Sn3GeSi2 (I-4m2) was studied in LDA, where its theoretical highest occupied to lowest unoccupied eigenvalue gap equals 0.179 eV.
HfZrTiPd4As4 (Pm) was studied in HSE06, where its theoretical highest occupied to lowest unoccupied eigenvalue gap equals 0.000 eV.